{"formula": "Bi11CrF36 (bismuth chromium fluoride)", "sg": "C2, no. 5", "xc": "r2SCAN0", "theoretical band gap [eV]": 6.69}